Computed values

| Compound | Symmetry | Theory | Result |
|---|---|---|---|
| RBBF | R3̄c | DFT (r2SCAN) | elastic constant (C11) 225 GPa; elastic constant (C12) 62.4 GPa; elastic constant (C13) 22.5 GPa; elastic constant (C33) 35.1 GPa; elastic constant (C44) 21.8 GPa; elastic constant (C14) -9.3 GPa |
| Al2 Cu1 Pt3 | P4/mmm | DFT (r2SCAN) | elastic constant (C11) 313 GPa; elastic constant (C12) 132 GPa; elastic constant (C13) 177 GPa; elastic constant (C33) 249 GPa; elastic constant (C44) 87.3 GPa; elastic constant (C66) 70.6 GPa |
| Ba1 K1 P1 S4 | Pnma | r²SCAN+rVV10 | elastic constant (C44) 15.1 GPa; elastic constant (C55) 11.4 GPa; elastic constant (C66) 6.6 GPa |
| Ag5 F4 Se1 | I4/m | DFT (r2SCAN) | elastic constant (C11) 110 GPa; elastic constant (C12) 66.3 GPa; elastic constant (C13) 56.7 GPa; elastic constant (C33) 109 GPa; elastic constant (C44) 1.1 GPa; elastic constant (C66) 4.1 GPa |
| Ga3 Sc2 Zn1 | Fmmm | DFT (r2SCAN) | elastic constant (C11) 116 GPa; elastic constant (C12) 55.2 GPa; elastic constant (C13) 55.9 GPa; elastic constant (C22) 201 GPa; elastic constant (C23) 52.2 GPa; elastic constant (C33) 204 GPa |
| As5 Sc6 Se1 | C2/m | DFT (r2SCAN) | elastic constant (C46) 16.3 GPa |
| Ba1 Mn1 Se2 | P2₁/c | r²SCAN+rVV10 | elastic constant (C44) 20.6 GPa; elastic constant (C55) 17.7 GPa; elastic constant (C66) 25.4 GPa; elastic constant (C15) 1.0 GPa; elastic constant (C25) -4.4 GPa; elastic constant (C35) -0.4 GPa |
| Ca1 La1 Ru2 Si4 | Pm | DFT (r2SCAN) | elastic constant (C44) 65.2 GPa; elastic constant (C55) 54.0 GPa; elastic constant (C66) 72.9 GPa; elastic constant (C15) -8.2 GPa; elastic constant (C25) 16.6 GPa; elastic constant (C35) -15.6 GPa |